First-principles data

Compound; System; Method; Remark; Result
bare Al(111); reaction SiH4 → SiH3* + H* (dissociative adsorption), 1.10 nm² cell; transition-state theory on rev-vdW-DF2//r2SCAN+rVV10; "r2SCAN+rVV10 missed its lab check on barriers; a barrierless path may exist; a higher saddle may lie on the way"; "log10 of the reaction rate per free site in s⁻¹ from the gas at 1 Torr and 100 °C -3.6; log10 of the reaction rate per free site in s⁻¹ from the gas at 1 Torr and 200 °C -2.2; log10 of the reaction rate per free site in s⁻¹ from the gas at 1 Torr and 300 °C -1.2; log10 of the reaction rate per free site in s⁻¹ from the gas at 1 Torr and 400 °C -0.5; log10 k (s⁻¹) for barrier crossing from the adsorbed state, 100 °C 2.3; log10 k (s⁻¹) for barrier crossing from the adsorbed state, 200 °C 4.1"
otherwise H-covered Si(001)-2×1 with rebonded SB steps; reaction GeCl4(g) → GeCl3* + Cl* (dissociative adsorption) at the two atoms of the upper terrace's last dimer (bare Si and bare Si), 4.73 nm² cell; transition-state theory on rev-vdW-DF2//r2SCAN+rVV10; r2SCAN+rVV10 missed its lab check on barriers; "log10 of the reaction rate per free site in s⁻¹ from the gas at 1 Torr and 400 °C 2.8; log10 of the reaction rate per free site in s⁻¹ from the gas at 1 Torr and 600 °C 2.6; log10 of the reaction rate per free site in s⁻¹ from the gas at 1 Torr and 800 °C 2.5; log10 of the reaction rate per free site in s⁻¹ from the gas at 1 Torr and 1000 °C 2.5; log10 k (s⁻¹) for barrier crossing from the adsorbed state, 400 °C 11.2; log10 k (s⁻¹) for barrier crossing from the adsorbed state, 600 °C 11.4"
Si0.5Ge0.5(100)-(2×1), with one H on each dimer atom; etch step (*Ge)(*Si)(*SiH)GeF + HF(g) → (*Si)(*SiH)GeF2 + *GeH (HF breaking the Ge-Ge back bond), at the Ge that starts bonded to F at 1.77, Si at 2.40, Si at 2.47 and Ge at 2.44 Å, whose 2.44 Å bond breaks, 1.22 nm² cell; transition-state theory on RPBE//r2SCAN+rVV10; "r2SCAN+rVV10 missed its lab check on barriers; one random arrangement of the alloy"; "log10 of the reaction rate per free site in s⁻¹ from the gas phase at 1 Torr and 25 °C -22.6; log10 of the reaction rate per free site in s⁻¹ from the gas phase at 1 Torr and 250 °C -11.7; log10 of the reaction rate per free site in s⁻¹ from the gas phase at 1 Torr and 600 °C -5.9; log₁₀ of the surface reaction rate constant k (s⁻¹) from the adsorbed state at 25 °C -15.6"
(0001) face of β-Si₃N₄ bearing 6.0 NH₂ and 6.0 NH per 100 Å²; "reaction N-Zr(C5H5)(NH2)(NMe2)* + NH3 → N-Zr(C5H5)(NH2)2* + HNMe2 (co-reactant's ligand exchange; following N-H* + ZrCp(NMe2)3 → N-Zr(C5H5)(NMe2)2* + HNMe2 and then N-Zr(C5H5)(NMe2)2* + NH3 → N-Zr(C5H5)(NH2)(NMe2)* + HNMe2; the grafted Zr is bonded to one NH of the surface), 1.50 nm² surface cell"; transition-state theory on HSE06-D3(BJ)//r2SCAN+rVV10; r2SCAN+rVV10 missed its lab check on barriers; "log10 of the reaction rate per free site (s⁻¹) from the gas phase at 1 Torr and 100 °C -5.4; log10 of the reaction rate per free site (s⁻¹) from the gas phase at 1 Torr and 200 °C -3.7; log10 of the reaction rate per free site (s⁻¹) from the gas phase at 1 Torr and 300 °C -2.5; log10 of the reaction rate per free site (s⁻¹) from the gas phase at 1 Torr and 400 °C -1.7; log10 k for the surface reaction of the adsorbed reactant (k in s⁻¹, 100 °C) -0.1; log10 k for the surface reaction of the adsorbed reactant (k in s⁻¹, 200 °C) 2.6"
Ge(111), with one H on each top Ge atom; etch step (*Ge)3Ge(CH3) + HF(g) → (*Ge)2GeF(CH3) + *GeH (HF breaking the Ge-Ge back bond), 1.25 nm² cell; transition-state theory on rev-vdW-DF2//r2SCAN+rVV10; r2SCAN+rVV10 missed its lab check on barriers; "log10 of the reaction rate per free site (s⁻¹) from the gas at 1 Torr and 25 °C -26.7; log10 of the reaction rate per free site (s⁻¹) from the gas at 1 Torr and 250 °C -14.1; log10 of the reaction rate per free site (s⁻¹) from the gas at 1 Torr and 600 °C -7.3; log10 k (k in s⁻¹) at 25 °C, starting from the adsorbed state -19.8"
F-saturated diamond(111) with every topmost C atom capped by one F; etch step (*C)3CF + HF(g) → (*C)2CF2 + *CH (HF breaking the C-C back bond), 0.88 nm² supercell; transition-state theory on HSE06-D3(BJ)//r2SCAN+rVV10 with a ωB97M-V cluster correction; r2SCAN+rVV10 missed its lab check on barriers; "log10 of the reaction rate per free site in s⁻¹ from the gas phase at 1 Torr and 25 °C -174.0; log10 of the reaction rate per free site in s⁻¹ from the gas phase at 1 Torr and 250 °C -98.3; log10 of the reaction rate per free site in s⁻¹ from the gas phase at 1 Torr and 600 °C -58.0"
hydroxylated (0001) surface of hexagonal La₂O₃ with 10.0 OH groups per nm²; "reaction O-AlMe(OiPr)* + H2O → O-Al(OH)(OiPr)* + CH4 (co-reactant's ligand exchange; following O-H* + AlMe2(OiPr) → O-AlMe(OiPr)* + CH4; the grafted Al is bonded to one O and one OH of the surface), surface cell area 1.20 nm²"; transition-state theory on RPBE//r2SCAN+rVV10; r2SCAN+rVV10 missed its lab check on barriers; "log10 of the reaction rate per free site in s⁻¹ from the gas at 1 Torr and 100 °C -11.5; log10 of the reaction rate per free site in s⁻¹ from the gas at 1 Torr and 200 °C -8.8; log10 of the reaction rate per free site in s⁻¹ from the gas at 1 Torr and 300 °C -7.0; log10 of the reaction rate per free site in s⁻¹ from the gas at 1 Torr and 400 °C -5.7"
low-cristobalite SiO₂(101) carrying 4.9 single (Q³) SiOH groups per 100 Å²; "reaction O-Zr(NMe2)3* + H2S → O-Zr(NMe2)2(SH)* + HNMe2 (co-reactant's ligand exchange; following O-H* + Zr(NMe2)4 → O-Zr(NMe2)3* + HNMe2; the grafted Zr is bonded to one O and one OH of the surface), 1.63 nm² surface cell"; transition-state theory on r2SCAN+rVV10; "this method missed its lab check on barriers; the products lie above the transition state; the starting surface has a lower form"; "log10 of the reaction rate per free site (s⁻¹) from the gas phase at 1 Torr and 200 °C 4.8; log10 of the reaction rate per free site (s⁻¹) from the gas phase at 1 Torr and 300 °C 4.3; log10 of the reaction rate per free site (s⁻¹) from the gas phase at 1 Torr and 400 °C 4.0; log10 k for the surface reaction of the adsorbed reactant (k in s⁻¹, 100 °C) 10.0; log10 k for the surface reaction of the adsorbed reactant (k in s⁻¹, 200 °C) 10.4; log10 k for the surface reaction of the adsorbed reactant (k in s⁻¹, 300 °C) 10.7"
LaF₃(0001) surface; ligand transfer F* + SOCl2 → Cl* + SOFCl, which hands Cl to a top La atom (originally bonded to 9 F), surface unit cell of 1.33 nm²; transition-state theory on RPBE//r2SCAN+rVV10; "r2SCAN+rVV10 missed its lab check on barriers; a lower path may exist"; "log10 of the reaction rate per free site (s⁻¹) from the gas at 1 Torr and 150 °C -20.4; log10 of the reaction rate per free site (s⁻¹) from the gas at 1 Torr and 250 °C -16.3; log10 of the reaction rate per free site (s⁻¹) from the gas at 1 Torr and 350 °C -13.4"
clean (110) facet of rutile-structured TiO₂; ligand transfer O* + COCl2 → O-COCl* + Cl*, which hands Cl to a top Ti atom (originally bonded to 5 O), surface unit cell of 1.15 nm²; transition-state theory on RPBE//r2SCAN+rVV10; "not checked against measurements; sensitive to the slab's thickness"; "log10 of the reaction rate per free site (s⁻¹) from the gas at 1 Torr and 150 °C -12.6; log10 of the reaction rate per free site (s⁻¹) from the gas at 1 Torr and 250 °C -10.1; log10 of the reaction rate per free site (s⁻¹) from the gas at 1 Torr and 350 °C -8.4"
hydroxylated monoclinic ZrO₂(1̄11), with 4.5 bridging OH per nm²; "reaction O-Ti(OiPr)3* + H2O → O-Ti(OH)(OiPr)2* + iPrOH (co-reactant's ligand exchange; following O-H* + Ti(OiPr)4 → O-Ti(OiPr)3* + iPrOH; the grafted Ti is bonded to two O of the surface), 1.33 nm² surface cell"; transition-state theory on HSE06-D3(BJ)//r2SCAN+rVV10; "r2SCAN+rVV10 missed its lab check on barriers; the products lie above the transition state"; "log10 of the reaction rate per free site (s⁻¹) from the gas phase at 1 Torr and 100 °C -1.1; log10 of the reaction rate per free site (s⁻¹) from the gas phase at 1 Torr and 200 °C -0.5; log10 of the reaction rate per free site (s⁻¹) from the gas phase at 1 Torr and 300 °C 0.0; log10 of the reaction rate per free site (s⁻¹) from the gas phase at 1 Torr and 400 °C 0.3; log10 k for the surface reaction of the adsorbed reactant (k in s⁻¹, 100 °C) 1.5; log10 k for the surface reaction of the adsorbed reactant (k in s⁻¹, 200 °C) 3.7"
ScF3(100) at its fivefold site; ligand transfer F* + GeCl4 → Cl* + GeFCl3, which hands Cl to a top Sc atom (originally bonded to 5 F), 1.62 nm² cell; transition-state theory on HSE06-D3(BJ)//r2SCAN+rVV10; "r2SCAN+rVV10 missed its lab check on barriers; the products lie above the transition state"; "log10 of the reaction rate per free site (s⁻¹) from the gas at 1 Torr and 150 °C 2.1; log10 of the reaction rate per free site (s⁻¹) from the gas at 1 Torr and 250 °C 1.7; log10 of the reaction rate per free site (s⁻¹) from the gas at 1 Torr and 350 °C 1.5; log10 k (k in s⁻¹) at 150 °C, starting from the adsorbed state 8.8; log10 k (k in s⁻¹) at 250 °C, starting from the adsorbed state 9.6; log10 k (k in s⁻¹) at 350 °C, starting from the adsorbed state 10.1"
hydroxylated α-Al₂O₃(0001) with 15.3 bridging OH per nm²; "reaction O-SiH3* + H2O → O-SiH2(OH)* + H2 (co-reactant's ligand exchange; following O-H* + SiH3(NiPr2) → O-SiH3* + HNiPr2; the grafted Si is bonded to one O of the surface), 1.37 nm² surface cell"; transition-state theory on HSE06-D3(BJ)//r2SCAN+rVV10; r2SCAN+rVV10 missed its lab check on barriers; "log10 of the reaction rate per free site (s⁻¹) from the gas phase at 1 Torr and 100 °C -12.2; log10 of the reaction rate per free site (s⁻¹) from the gas phase at 1 Torr and 200 °C -9.5; log10 of the reaction rate per free site (s⁻¹) from the gas phase at 1 Torr and 300 °C -7.6; log10 of the reaction rate per free site (s⁻¹) from the gas phase at 1 Torr and 400 °C -6.4; log10 k for the surface reaction of the adsorbed reactant (k in s⁻¹, 100 °C) -9.8; log10 k for the surface reaction of the adsorbed reactant (k in s⁻¹, 200 °C) -5.4"
monoclinic HfO₂(1̄11) bearing 2.3 terminal OH and 2.3 bridging OH per nm² (hydroxylated); reaction O-H* + Si3H8 → O-SiH2(SiH3)* + SiH4 (first ligand exchange), 1.31 nm² surface cell; transition-state theory on rev-vdW-DF2//r2SCAN+rVV10; r2SCAN+rVV10 missed its lab check on barriers; "log10 of the reaction rate per free site (s⁻¹) from the gas phase at 1 Torr and 100 °C -2.5; log10 of the reaction rate per free site (s⁻¹) from the gas phase at 1 Torr and 200 °C -2.0; log10 of the reaction rate per free site (s⁻¹) from the gas phase at 1 Torr and 300 °C -1.7; log10 of the reaction rate per free site (s⁻¹) from the gas phase at 1 Torr and 400 °C -1.4; log10 k for the surface reaction of the adsorbed reactant (k in s⁻¹, 100 °C) 1.0; log10 k for the surface reaction of the adsorbed reactant (k in s⁻¹, 200 °C) 3.4"
fluorinated (111) surface of cubic bixbyite In₂O₃, 3.4 F atoms/nm²; ligand transfer F* + SiCl3(CH3) → Cl* + SiFCl2(CH3), which hands Cl to a top In atom (originally bonded to 3 O and 3 F), surface unit cell of 1.78 nm²; transition-state theory on HSE06-D3(BJ)//r2SCAN+rVV10; r2SCAN+rVV10 missed its lab check on barriers; "log10 of the reaction rate per free site (s⁻¹) from the gas at 1 Torr and 150 °C -3.0; log10 of the reaction rate per free site (s⁻¹) from the gas at 1 Torr and 250 °C -2.4; log10 of the reaction rate per free site (s⁻¹) from the gas at 1 Torr and 350 °C -1.9"
β-ZrF₄ (100) surface; ligand transfer F* + B(CH3)3 → CH3* + BF(CH3)2, which hands CH3 to a top Zr atom (originally bonded to 6 F), surface unit cell of 1.54 nm²; transition-state theory on rev-vdW-DF2//r2SCAN+rVV10; "r2SCAN+rVV10 missed its lab check on barriers; a lower path may exist; the products lie above the transition state"; "log10 of the reaction rate per free site (s⁻¹) from the gas at 1 Torr and 150 °C -5.8; log10 of the reaction rate per free site (s⁻¹) from the gas at 1 Torr and 250 °C -4.8; log10 of the reaction rate per free site (s⁻¹) from the gas at 1 Torr and 350 °C -4.1; log10 k (k in s⁻¹) at 150 °C, starting from the adsorbed state 3.9; log10 k (k in s⁻¹) at 250 °C, starting from the adsorbed state 5.1; log10 k (k in s⁻¹) at 350 °C, starting from the adsorbed state 6.0"